Simulation summary

Crystal  Case  Functional  Remark  Log10 of the net rate per site in s⁻¹, ignoring competing reactions (150 °C)  Log10 of the net rate per site in s⁻¹, ignoring competing reactions (250 °C)  Log10 of the net rate per site in s⁻¹, ignoring competing reactions (350 °C)  Log10 of the net rate per site in s⁻¹, ignoring competing reactions (450 °C)
amorphous Ta$_2$O$_5$ with 4.7 OH/nm²  reaction O-H* + SiMe2(NMe2)2 → O-SiMe2(NMe2)* + HNMe2 (SiMe2(NMe2)2 = bis(dimethylamino)dimethylsilane), surface cell area 1.27 nm², p = 10 Pa  transition-state theory on ωB97M-V//r2SCAN+rVV10  r2SCAN+rVV10 missed its lab check on sticking probabilities; a lower path may exist; one patch of a glass that a learned potential made; the saddle may be that of another motion; the slab has a lower form; with estimated vibrations  4.3  4.3  4.0  3.5